First-principles data

Calculations on the recoil ejection of SO2 from the surface of monolayer of MoS2, then modified (S replaced by 2 O: 2.9 per nm²) (kick along the outward normal to the group SO2 as a whole with ligands that it shared with its neighbours, which has 1 S-O and 1 O-Mo bonds to the surface and whose S lies 0.87 Å below the highest atom, 1.40 nm² cell at 0 K, one trajectory after a recoil of 2.577 eV) with r²SCAN molecular dynamics (remark: may be off, as the trajectory didn't conserve energy well) yield a net potential-energy increase ΔEp after 20.04 fs of 0.69 eV, a net potential-energy increase ΔEp after 44.04 fs of 1.33 eV, a net potential-energy increase ΔEp after 80.04 fs of 1.66 eV, a net potential-energy increase ΔEp after 266.04 fs of 1.67 eV, a net potential-energy increase ΔEp after 401.03 fs of 0.72 eV and a net potential-energy increase ΔEp after 452.03 fs of 0.61 eV.
With r²SCAN molecular dynamics, we obtain for one impact of a neutral 50 eV Ne atom on fluorinated monoclinic HfO2(-111), with 18.3 F per nm² (incident along the normal, on a line that passes 1.14 Å from F 1.0 Å above the top and 1.30 Å from Hf 0.5 Å below the top, slab at 0 K, depths below the host's highest atom, negative above it) (remark: one trajectory, not a mean) a net potential-energy increase ΔEp after 0.6 fs of 0.00 eV, a net potential-energy increase ΔEp after 3.6 fs of 0.16 eV, a net potential-energy increase ΔEp after 6.6 fs of 2.01 eV, a net potential-energy increase ΔEp after 9.7 fs of 8.19 eV, a net potential-energy increase ΔEp after 13.1 fs of 5.74 eV and a net potential-energy increase ΔEp after 16.5 fs of 9.06 eV.